| crystal | space group | method | remark | highest phonon wavenumber at q = 0 (without LO–TO splitting) [cm-1] |
|---|---|---|---|---|
| BaNiSn | P213 | PET-OMat-S (machine-learned potential) | without LO-TO splitting | 214 |
| Cd2HgMgTe4 | R3m | PET-OMat-S (machine-learned potential) | without LO-TO splitting | 250 |
| C2GaMgV4 | P-6m2 | PET-OMAD-S (machine-learned potential) | without LO-TO splitting | 711 |
| B4ScV | P6/mmm | PBEsol | without LO-TO splitting | 864 |
| As5BGa2In2 | Cm | PBEsol | without LO-TO splitting | 586 |
| ZrNi5B2 | Immm | PET-OMat-S (machine-learned potential) | without LO-TO splitting | 534 |
| ScTe2 | Immm | PBEsol | without LO-TO splitting | 237 |
| Ti2TaMo6 | C2/m | PBEsol | without LO-TO splitting | 269 |